Relaxed structures from a DFT study of CoCp2 adsorbed on bare W(110)

They can include metastable forms and reference structures, such as a clean host or a free molecule. Learned potentials proposed many of the starting structures, and made any amorphous part.

A slab (C10CoH10W64, net moment 1 μB), relaxed in r2SCAN+rVV10 with the first 32 atoms held:
85
Lattice="10.9511 0 0 -3.6504 10.3248 0 0 0 28" pbc="T T F"
W 0.913 1.291 5
W 3.65 1.291 5
W 6.388 1.291 5
W 9.126 1.291 5
W 0 3.872 5
W 2.738 3.872 5
W 5.476 3.872 5
W 8.213 3.872 5
W -0.913 6.453 5
W 1.825 6.453 5
W 4.563 6.453 5
W 7.301 6.453 5
W -1.825 9.034 5
W 0.913 9.034 5
W 3.65 9.034 5
W 6.388 9.034 5
W 0 0 7.235
W 2.738 0 7.235
W 5.476 0 7.235
W 8.213 0 7.235
W -0.913 2.581 7.235
W 1.825 2.581 7.235
W 4.563 2.581 7.235
W 7.301 2.581 7.235
W -1.825 5.162 7.235
W 0.913 5.162 7.235
W 3.65 5.162 7.235
W 6.388 5.162 7.235
W -2.738 7.744 7.235
W 0 7.744 7.235
W 2.738 7.744 7.235
W 5.476 7.744 7.235
W 0.004 3.903 9.443
W 4.566 6.424 9.447
W 0.92 1.312 9.468
W 3.666 1.284 9.467
W 6.417 1.272 9.475
W 9.142 1.29 9.496
W 2.74 3.86 9.453
W 5.475 3.851 9.474
W 8.208 3.879 9.479
W 1.831 6.446 9.485
W -0.924 6.468 9.464
W 7.286 6.464 9.487
W -1.844 9.05 9.5
W 0.913 9.032 9.466
W 3.663 9.001 9.478
W 6.387 9.052 9.511
W 2.761 0.021 11.643
W 4.602 2.537 11.614
W -0.85 2.627 11.65
W 1.873 2.599 11.587
W -1.823 5.199 11.611
W 0.894 5.17 11.607
W 2.693 7.747 11.634
W -0.012 7.751 11.638
W 1.837 10.3 11.625
W 7.312 2.54 11.673
W 3.626 5.135 11.728
W 6.404 5.092 11.733
W 5.449 7.671 11.709
W -2.74 7.78 11.681
W 0.083 0.079 11.773
W 4.543 10.282 11.759
Co 6.36 9.014 13.448
C 8.507 1.497 13.483
C 3.901 6.858 13.523
C 10.011 1.706 13.612
H 7.844 2.348 13.8
C 4.979 4.81 13.832
C 3.664 5.431 13.847
C 6.014 5.845 13.834
C 5.342 7.186 13.887
H 3.118 7.565 13.864
H -0.621 2.647 14.089
C 8.236 0.227 14.197
H 5.141 3.817 14.234
C 10.542 0.497 14.324
H 6.938 5.699 14.384
H 2.86 5.093 14.486
H 3.586 10.276 14.505
H 0.553 0.559 14.817
H 5.412 7.691 14.861
C 5.767 10.14 14.915
H 5.754 9.641 15.879

A slab (C10CoH10W64), relaxed in rev-vdW-DF2 with the first 32 atoms held:
85
Lattice="10.9873 0 0 -3.6624 10.3589 0 0 0 28.0924" pbc="T T F"
W 0.916 1.295 5.016
W 3.662 1.295 5.016
W 6.409 1.295 5.016
W 9.156 1.295 5.016
W 0 3.885 5.016
W 2.747 3.885 5.016
W 5.494 3.885 5.016
W 8.24 3.885 5.016
W -0.916 6.474 5.016
W 1.831 6.474 5.016
W 4.578 6.474 5.016
W 7.325 6.474 5.016
W -1.831 9.064 5.016
W 0.916 9.064 5.016
W 3.662 9.064 5.016
W 6.409 9.064 5.016
W 0 0 7.259
W 2.747 0 7.259
W 5.494 0 7.259
W 8.24 0 7.259
W -0.916 2.59 7.259
W 1.831 2.59 7.259
W 4.578 2.59 7.259
W 7.325 2.59 7.259
W -1.831 5.179 7.259
W 0.916 5.179 7.259
W 3.662 5.179 7.259
W 6.409 5.179 7.259
W -2.747 7.77 7.259
W 0 7.77 7.259
W 2.747 7.77 7.259
W 5.494 7.77 7.259
W 0.925 1.321 9.494
W 3.677 1.288 9.496
W 6.44 1.273 9.504
W 9.172 1.294 9.52
W 0.005 3.916 9.47
W 2.747 3.872 9.482
W 5.492 3.863 9.495
W 8.237 3.894 9.505
W 4.578 6.442 9.469
W -0.927 6.49 9.493
W 1.837 6.468 9.515
W 7.309 6.488 9.513
W 3.678 9.03 9.51
W -1.848 9.08 9.529
W 0.918 9.062 9.501
W 6.408 9.085 9.538
W 4.61 2.546 11.643
W 1.871 2.603 11.628
W -1.826 5.217 11.644
W 0.896 5.183 11.642
W 2.768 0.02 11.679
W -0.86 2.622 11.691
W 7.332 2.565 11.685
W 3.642 5.146 11.744
W 5.46 7.691 11.729
W -2.744 7.804 11.718
W -0.01 7.774 11.676
W 2.703 7.772 11.673
W 1.849 10.334 11.664
W 0.086 0.072 11.791
W 6.427 5.115 11.757
W 4.572 10.319 11.82
Co 6.416 9.023 13.443
C 8.505 1.589 13.514
C 3.949 6.902 13.591
C 10.009 1.756 13.7
H 7.842 2.469 13.787
C 4.981 4.825 13.894
C 3.683 5.473 13.889
C 6.043 5.828 13.887
C 5.402 7.188 13.917
H 3.183 7.636 13.937
C 8.129 0.319 14.17
C 10.469 0.474 14.344
H -0.644 2.647 14.266
H 5.123 3.812 14.274
H 6.969 5.662 14.442
H 7.114 0.154 14.534
H 2.843 5.132 14.494
H 0.425 0.483 14.894
H 5.541 7.74 14.869
C 5.636 10.14 14.854
H 5.575 9.641 15.826

A slab (C10CoH10W64), relaxed in vdW-DF2 with the first 32 atoms held:
85
Lattice="11.2424 0 0 -3.7475 10.5994 0 0 0 28.7448" pbc="T T F"
W 0.937 1.325 5.133
W 3.747 1.325 5.133
W 6.558 1.325 5.133
W 9.369 1.325 5.133
W 0 3.975 5.133
W 2.811 3.975 5.133
W 5.622 3.975 5.133
W 8.431 3.975 5.133
W -0.937 6.625 5.133
W 1.873 6.625 5.133
W 4.684 6.625 5.133
W 7.495 6.625 5.133
W -1.874 9.274 5.133
W 0.937 9.274 5.133
W 3.747 9.274 5.133
W 6.558 9.274 5.133
W 0 0 7.428
W 2.811 0 7.428
W 5.622 0 7.428
W 8.431 0 7.428
W -0.937 2.65 7.428
W 1.873 2.65 7.428
W 4.684 2.65 7.428
W 7.495 2.65 7.428
W -1.874 5.299 7.428
W 0.937 5.299 7.428
W 3.747 5.299 7.428
W 6.558 5.299 7.428
W -2.811 7.95 7.428
W 0 7.95 7.428
W 2.811 7.95 7.428
W 5.622 7.95 7.428
W 3.764 1.319 9.717
W 6.585 1.311 9.72
W 9.38 1.326 9.744
W 0.951 1.36 9.7
W 0.003 3.989 9.713
W 2.81 3.967 9.713
W 5.619 3.968 9.729
W 8.431 3.977 9.742
W -0.951 6.637 9.715
W 1.879 6.617 9.739
W 4.681 6.595 9.71
W 7.469 6.64 9.741
W 3.765 9.244 9.74
W -1.88 9.282 9.734
W 0.942 9.27 9.723
W 6.552 9.293 9.74
W 4.699 2.599 11.91
W 1.891 2.659 11.908
W 0.915 5.298 11.918
W -1.885 5.368 11.913
W 2.767 7.95 11.945
W -0.015 7.952 11.948
W 1.9 10.567 11.927
W 2.848 0.018 11.952
W 0.114 0.07 11.96
W 7.467 2.623 11.95
W -0.887 2.672 12.042
W 3.718 5.261 12.027
W 6.587 5.25 12.021
W -2.816 7.987 11.977
W 5.578 7.885 12.061
W 4.696 10.584 12.059
Co 6.542 9.535 13.674
C 8.588 1.765 14.025
H 7.647 2.315 14.217
C 4.031 7.042 14.15
C 3.838 5.598 14.335
C 5.468 7.365 14.335
C 9.867 2.426 14.393
C 6.143 6.042 14.417
H 3.251 7.749 14.437
C 5.151 5.024 14.479
C 8.663 0.37 14.557
H 9.939 3.49 14.584
H 5.338 3.994 14.741
H 2.947 5.163 14.764
H 7.149 5.923 14.791
H 4.025 10.459 14.901
C 10.643 1.487 15.131
H 5.726 8.095 15.112
C 9.944 0.265 15.275
H 0.364 1.699 15.575
H 6.403 10.163 16.076
